Relaxed structures from a DFT study of the reaction CCTBA → CO* + C11H10Co2O5* (dissociative adsorption) on bare monoclinic HfO2(-111)

They can include metastable forms and reference structures, such as a clean host or a free molecule. Learned potentials proposed many of the starting structures, and made any amorphous part.

A slab (C12Co2H10Hf36O78), relaxed in r2SCAN+rVV10 with the first 36 atoms held:
138
Lattice="11.8704 0 0 -4.9449 11.0328 0 0 0 30" pbc="T T F"
O 7.925 3.174 6
O 2.319 6.852 6
O -3.286 10.529 6
O 10.59 0.415 6.448
O 4.985 4.093 6.448
O -0.62 7.771 6.448
O 4.385 0.5 6.553
O -1.22 4.177 6.553
O 5.045 7.855 6.553
O 8.164 0.628 6.949
Hf 9.442 2.306 6.904
O 2.559 4.306 6.949
Hf 3.837 5.984 6.904
O -3.046 7.983 6.949
Hf -1.768 9.662 6.904
O 1.771 1.988 7.136
O 8.036 5.665 7.136
O 2.431 9.343 7.136
Hf 3.791 2.556 7.16
Hf -1.815 6.234 7.16
Hf 4.451 9.911 7.16
Hf 6.25 0.095 7.445
Hf 0.579 0.316 7.425
Hf 0.645 3.773 7.445
Hf 6.844 3.994 7.425
Hf 6.91 7.45 7.445
Hf 1.239 7.671 7.425
O 5.826 2.099 7.943
O 0.221 5.776 7.943
O 6.486 9.454 7.943
O -0.571 2.208 8.154
O 5.695 5.886 8.154
O 0.089 9.564 8.154
O 8.513 3.061 8.492
O 2.908 6.738 8.492
O -2.697 10.416 8.492
O 3.735 2.884 9.127
O -1.868 6.569 9.131
O 4.391 10.251 9.132
O 6.64 0.176 9.502
O 1.028 3.861 9.493
O 7.296 7.533 9.499
O 0.226 0.262 9.731
O 6.489 3.937 9.729
O 0.89 7.624 9.735
Hf 5.497 2.021 10.035
Hf -0.124 5.7 10.035
Hf 6.137 9.384 10.035
O 4.224 0.428 10.224
O -1.397 4.108 10.195
O 4.875 7.783 10.197
Hf -0.285 2.239 10.267
Hf 5.98 5.916 10.27
Hf 0.373 9.596 10.291
Hf 8.533 3.529 10.502
Hf 2.934 7.216 10.491
Hf -2.668 10.892 10.493
O 9.65 1.671 10.584
O 4.031 5.356 10.565
O -1.569 9.024 10.573
Hf 2.765 3.76 10.728
Hf -2.835 7.422 10.743
Hf 8.38 0.081 10.764
O 1.769 1.835 11.033
O 8.021 5.506 11.038
O 2.425 9.195 11.065
O 7.224 1.914 11.289
O 1.615 5.603 11.273
O -3.982 9.274 11.269
O 4.516 2.916 11.618
O 5.168 10.228 11.642
O -1.086 6.559 11.651
O -0.227 2.763 12.258
O 5.989 6.37 12.287
O 0.398 10.01 12.322
O 8.795 3.564 12.628
O 3.204 7.263 12.616
O -2.363 10.937 12.624
O 2.432 3.689 12.818
O -3.207 7.327 12.823
O 3.079 11.031 12.869
Hf 1.409 1.793 13.329
Hf 7.667 5.445 13.347
Hf 2.001 5.687 13.325
Hf 2.084 9.111 13.323
Hf -3.607 9.344 13.301
Hf 7.611 2.001 13.377
O 0.234 0.11 13.548
Hf 4.455 3.228 13.586
Hf -1.15 6.88 13.637
Hf 5.137 10.579 13.646
O 5.636 1.443 13.68
O 6.468 3.773 13.674
O 0.89 7.475 13.677
Hf -1.182 3.475 13.841
O 0.103 5.145 13.829
O 6.371 8.818 13.849
Hf 5.078 7.141 13.875
Hf -0.577 10.87 13.86
O 9.573 1.606 14.115
O -1.735 8.912 14.126
O 3.86 5.295 14.224
O 3.257 1.716 14.325
O -2.344 5.334 14.316
O 3.924 9.016 14.314
O 0.317 2.579 14.766
O 6.589 6.27 14.782
O 1.003 9.988 14.849
O 7.461 1.741 15.748
C 10.664 0.007 16.055
O -0.626 7.159 16.198
C -0.346 8.26 16.417
C -1.664 10.486 16.379
O -2.793 10.673 16.527
C 6.851 1.308 16.636
H 2.603 8.033 16.554
Co 0.005 9.927 16.627
H 3.545 9.493 16.772
O 10.943 0.385 17.075
C 3.201 8.592 17.278
H 4.069 7.987 17.556
C 4.422 1.837 17.839
O 3.513 2.526 17.789
Co 5.843 0.763 17.929
C 1.234 9.845 18.126
H 1.125 7.145 18.408
C 2.368 8.937 18.508
C -0.001 10.18 18.529
C 1.78 7.656 19.116
H 3.723 10.523 19.134
H -0.737 9.985 19.294
C 6.616 1.394 19.383
H 2.587 6.967 19.378
C 3.257 9.629 19.55
H 4.047 8.943 19.865
H 1.208 7.877 20.018
O 7.116 1.844 20.308
H 2.682 9.917 20.433

A slab (C12Co2H10Hf36O78), relaxed in r2SCAN+rVV10 with the first 36 atoms held:
138
Lattice="11.8704 0 0 -4.9449 11.0328 0 0 0 30" pbc="T T F"
O 7.924 3.174 6
O 2.319 6.852 6
O -3.286 10.529 6
O 10.59 0.416 6.448
O 4.985 4.093 6.448
O -0.62 7.771 6.448
O 4.385 0.5 6.553
O -1.22 4.177 6.553
O 5.045 7.855 6.553
O 8.164 0.628 6.949
Hf 9.442 2.306 6.904
O 2.559 4.306 6.949
Hf 3.837 5.984 6.904
O -3.046 7.983 6.949
Hf -1.768 9.662 6.904
O 1.771 1.988 7.136
O 8.036 5.665 7.136
O 2.431 9.343 7.136
Hf 3.79 2.556 7.16
Hf -1.815 6.234 7.16
Hf 4.451 9.911 7.16
Hf 6.25 0.095 7.445
Hf 0.579 0.316 7.425
Hf 0.645 3.773 7.445
Hf 6.844 3.994 7.425
Hf 6.91 7.45 7.445
Hf 1.239 7.671 7.425
O 5.826 2.098 7.943
O 0.221 5.776 7.943
O 6.486 9.454 7.943
O -0.571 2.208 8.154
O 5.695 5.886 8.154
O 0.09 9.564 8.154
O 8.513 3.06 8.492
O 2.908 6.738 8.492
O -2.697 10.416 8.492
O 3.736 2.885 9.127
O -1.868 6.569 9.131
O 4.392 10.251 9.133
O 6.641 0.176 9.502
O 1.027 3.862 9.493
O 7.297 7.532 9.5
O 0.227 0.262 9.732
O 6.49 3.937 9.731
O 0.89 7.623 9.735
Hf 5.498 2.021 10.036
Hf -0.124 5.7 10.037
Hf 6.136 9.384 10.037
O 4.224 0.428 10.222
O -1.398 4.109 10.196
O 4.876 7.783 10.198
Hf -0.285 2.239 10.266
Hf 5.98 5.917 10.271
Hf 0.373 9.596 10.289
Hf 8.532 3.527 10.504
Hf 2.934 7.215 10.49
Hf -2.668 10.893 10.492
O 9.65 1.671 10.583
O 4.032 5.357 10.564
O -1.569 9.023 10.57
Hf 2.766 3.762 10.728
Hf -2.834 7.422 10.744
Hf 8.381 0.082 10.764
O 1.769 1.837 11.032
O 8.022 5.506 11.042
O 2.426 9.195 11.062
O 7.223 1.911 11.292
O 1.616 5.604 11.275
O -3.981 9.272 11.268
O 4.515 2.919 11.617
O 5.168 10.226 11.647
O -1.086 6.56 11.652
O -0.23 2.764 12.256
O 5.988 6.371 12.289
O 0.394 10.004 12.318
O 8.791 3.559 12.628
O 3.206 7.265 12.617
O -2.36 10.937 12.619
O 2.432 3.689 12.819
O -3.202 7.331 12.827
O 3.083 11.028 12.87
Hf 1.411 1.795 13.324
Hf 7.665 5.442 13.346
Hf 2 5.688 13.328
Hf 2.092 9.107 13.312
Hf -3.608 9.347 13.299
Hf 7.605 1.998 13.384
O 0.235 0.113 13.538
Hf 4.454 3.223 13.586
Hf -1.153 6.879 13.641
O 5.63 1.439 13.664
O 6.467 3.77 13.682
O 0.888 7.476 13.679
Hf 5.135 10.579 13.655
Hf -1.185 3.474 13.839
O 0.1 5.147 13.829
O 6.369 8.82 13.85
Hf 5.079 7.14 13.88
Hf -0.575 10.86 13.861
O 9.565 1.608 14.126
O -1.741 8.929 14.14
O 3.858 5.295 14.225
O 3.256 1.71 14.327
O -2.347 5.33 14.309
O 3.92 9.013 14.335
O 0.319 2.581 14.76
O 6.591 6.271 14.783
O 1.028 9.992 14.825
O 7.405 1.696 15.751
C 10.799 0.082 16.004
O -0.728 7.137 16.17
H 2.36 7.568 16.381
C -0.366 8.22 16.361
C -1.526 10.528 16.492
H 3.811 9.622 16.643
Co 0.113 9.844 16.613
C 6.905 1.19 16.67
O -2.627 10.791 16.704
O 11.187 0.513 16.965
C 2.462 7.378 17.453
H 3.33 6.732 17.611
C 3.928 9.376 17.699
H 1.576 6.844 17.8
H 4.785 8.704 17.804
Co 6.091 0.515 18.037
C 1.464 9.587 17.985
C 2.659 8.7 18.211
C 4.689 1.575 18.34
H 4.136 10.288 18.259
O 3.79 2.248 18.546
C 0.267 9.873 18.52
H -0.397 9.604 19.326
C 7.15 0.92 19.383
C 2.781 8.415 19.714
H 3.655 7.788 19.902
H 1.897 7.895 20.086
O 7.855 1.212 20.236
H 2.902 9.341 20.28
